When a N_O center in ZrSiO4 (space group I41/amd) (charge 0, spin 1/2, about Cs symmetry, nucleus: O with 1 Si at 1.63 Å and 2 Zr at 2.13 to 2.29 Å, 2.83 Å from the atom with the most spin, mean of 2 alike) is calculated with DD-PBE0 on HSE06 geometries (remark: the sign means little, as η is near 1), the nuclear quadrupole coupling constant of ¹⁷O is -2.67 MHz.

When the rubidium–rhodium neutral-atom pair in isolation (lowest-energy state found, with respect to the isolated atoms) is calculated with scalar-relativistic Hartree-Fock (remark: not checked against measurements), the V(r = 0.3 Å) is 10095.9 eV, the V(r = 0.35 Å) is 6816.3 eV, the V(r = 0.4 Å) is 4849.8 eV, the V(r = 0.45 Å) is 3422.4 eV, the V(r = 0.5 Å) is 2449.6 eV and the V(r = 0.6 Å) is 1365.7 eV.

When the CHOH/Ni(111) adsorption system is calculated with RPBE//rev-vdW-DF2 (remark: the same calculation in rev-vdW-DF2 missed its lab check), the ΔEf (vs. CH4(g), H2O(g), H2(g)) is 2.18 eV.

We ran HSE06-D3(BJ)//r2SCAN+rVV10 on the reaction GeH4(g) → GeH3* + H* (dissociative adsorption; GeH3 goes to the Si atom and H to the As atom) at the two atoms of one dimer (bare Si and bare As) on clean Si(001) 2×1 (in-plane supercell area 2.36 nm²) (remark: r2SCAN+rVV10 missed its lab check on barriers; a lower path may exist; its electronic state is in doubt; other bonds change too; the product isn't quite the equation's) and found that its reverse barrier is 0.63 eV.